Computed values

With PBEsol ΔSCF on r²SCAN+rVV10 geometries, we obtain for a C atom (in CF; bonded to F, and to 2 Si and 2 Ti of the surface) of reacted CF2 (split into CF (on Si and Ti) and F (on Ti)) on bare C54-TiSi2(001) (coverage 0.64 per nm²) (remark: its lab check passed, but had no case like this; the thin slab distorts; the surface is metastable, as it has a lower form; other products may be lower) a core-level C 1s binding energy (from the Fermi level, calibrated to one measured line) of 284.94 eV.
Calculations on Ni_3/β-Si$_{3}$N$_{4}$(10-10), NH$_{2}$ density 4.5 nm⁻², NH density 4.5 nm⁻² (lowest heaped or upright form) with r²SCAN+rVV10 (remark: may include a change of the surface itself; an atom lies within the surface) yield a shortest Ni-Ni distance within the cluster of 2.17 Å, a shortest distance to a surface N atom of 1.94 Å, a net Bader charge on the cluster of -0.07 e, a net Hirshfeld spin moment on the cluster of 2.1 μB and an adhesion energy against the free cluster frozen in this shape (positive if bound) of 3.39 eV.
Calculations on an O atom (in C5H2F6O2; bonded to C, and to Ge of the surface; accepting an H bond from O) of reacted hexafluoroacetylacetone (enol) (turned into C5H3F6O3 (with OH from the slab, on Ge)) on (2×1)-reconstructed Ge(100) surface with one Ge–OH and one Ge–H per dimer, all Ge–OH on the same side of the row (coverage 0.78 per nm²) with HSE06 ΔSCF on r²SCAN+rVV10 geometries (remark: not checked against measurements; other products may be lower) yield a core-level O 1s binding-energy shift (relative to O bonded to C in gaseous Hhfac) of -2.57 eV.
Calculations on an In atom (bonded to 4 O; to 5 O without the defect; 2.27 Å from the defect) at an O vacancy with one H 4.2 Å away (charge -1; as H on metal; the missing O was bonded to 1 In and 2 Ga; the metals nearest to the vacant site are Zn at 1.7 Å, In at 1.8 Å, In at 2.3 Å, In at 2.4 Å and Ga at 3.5 Å) in amorphous In-Ga-Zn oxide (In:Ga:Zn = 4:1:1) with LAK on r²SCAN geometries (remark: such values missed their lab check, which had only other elements; a learned potential made the glass; metals trap two of the electrons, and in HSE06 such forms are almost never as stable as charge +1) yield a quadrupole coupling C_Q of ¹¹⁵In of 271 MHz.
Calculations on a defect pair of a Be-for-Ga substitution and an interstitial F atom in GaN (charge 0, C1 symmetry, atom: the defect's Be, with 1 F and 3 N as neighbours) with r2SCAN yield an on-site force constant (stiffest axis, with all other atoms held) of 14.8 eV/Å², an on-site force constant (middle axis, with all other atoms held) of 12.6 eV/Å² and an on-site force constant (softest axis, with all other atoms held) of 9.73 eV/Å².
Calculations on gaseous ScH(tBu)2 (name: bis(tert-butyl)hydridoscandium) with binary-encounter-Bethe (BEB) theory on Hartree-Fock orbitals with an ωB97M-V threshold (remark: not checked against measurements) yield a total electron-impact ionization cross section at 8 eV of 0.131 Å², a total electron-impact ionization cross section at 10 eV of 0.899 Å², a total electron-impact ionization cross section at 12 eV of 2.06 Å², a total electron-impact ionization cross section at 15 eV of 4.34 Å², a total electron-impact ionization cross section at 20 eV of 9.95 Å² and a total electron-impact ionization cross section at 30 eV of 18.1 Å².
With PBEsol on r²SCAN+rVV10 geometries, we obtain for a shorted capacitor of tetragonal (P4mm) PbZr0.5Ti0.5O3 (001) between Rh(001) electrodes (17 cation planes thick, ending in (Zr,Ti)O2, ordered alloy, fcc Rh strained to fit the film, abrupt single-domain model) (remark: the same calculation in r2SCAN+rVV10 missed its lab check; the electrode is strained by up to 6.0%; includes any change in the interface's bonding) a change in the electron barrier on polarization switching (pointing away from the electrode minus toward it) of 0.87 eV.
Calculations on an O atom (bonded to 3 In at 2.00 to 2.10 Å) in In$_{2}$O$_{3}$ (amorphous) (defect-free, quenched sample 7) with LAK on r²SCAN geometries (remark: such values missed their lab check; a learned potential made the glass) yield a quadrupole coupling C_Q of ¹⁷O of 4.75 MHz.